Calculated properties

## bare β-Si3N4(0001), N atom (in C5H16NSi2; bonded to H and 2 Si, and to Si of the surface; donating an H bond to N) of reacted SiMe3(NHSiMe3) (split into C5H16NSi2 (on N and Si) and CH3 (on Si)), coverage 0.67 per nm²
r²SCAN on r²SCAN+rVV10 geometries results
remark: the surface is metastable, as it has a lower form; other products may be lower
ground-state q_Bader(N): -2.11 e
QTAIM charge of N in the presence of the core hole, including the hole's charge: -1.67 e
core-hole-induced increase in the adsorbate's Bader electron count (overestimates CT): 0.23